## bare Pt(111) slab, reaction SiMe2(NMe2)2 → C6H17N2Si* + H* (by C-H scission; SiMe2(NMe2)2 = bis(dimethylamino)dimethylsilane), 1.07 nm² cell
r2SCAN+rVV10 results
remark: its electronic state is in doubt
Bader charge of the reacting Pt atom at the transition state: 0.01 e
Bader charge of the reacting C atom at the transition state: -0.91 e
Bader charge of the reacting H atom at the transition state: 0.12 e